DFT results

According to r2SCAN, a (11-20) slab of rhombohedral WSb6O12 [R-3] has a surface energy σ of 0.10 J/m².
At the r²SCAN+rVV10 level, a (001) slab of tetragonal Y5SnS4 [I4/m] shows a surface energy σ of 0.73 J/m².
According to r²SCAN+rVV10, a (10-3) slab of monoclinic ZnAs2Cl2 [P2/m] (remark: may be polar) has a surface energy σ of 0.36 J/m².
At the r²SCAN+rVV10 level, a (230) slab of orthorhombic ZnIn2GeN4 [Pmn21] shows a surface energy σ of 1.76 J/m².
At the r2SCAN level, the (001) surface of PbGe5O12 [P2] shows a surface energy σ of 1.20 J/m².
At the r2SCAN level, a (11-23) slab of hexagonal ScZrTc4 [P63mc] shows a surface energy σ of 2.66 J/m².
According to r2SCAN, a (118) slab of tetragonal ZrCuAl4 [I4/mmm] has a surface energy σ of 1.31 J/m².
At the r2SCAN level, a (001) slab of orthorhombic Li3MgHf12N16 [Immm] shows a surface energy σ of 1.52 J/m².
According to r²SCAN+rVV10, a (114) slab of tetragonal Li2BeSnTe4 [I-4] has a surface energy σ of 0.50 J/m².
According to r2SCAN, a (221) slab of AuCu3-type YIn3 [Pm-3m] has a surface energy σ of 0.84 J/m².
According to r²SCAN+rVV10, the (01-12) surface of InSnGeAs [R3m] has a surface energy σ of 0.88 J/m².
According to r2SCAN, a (001) slab of tetragonal Rh4Zn2Ga3 [I4/mmm] has a surface energy σ of 0.96 J/m².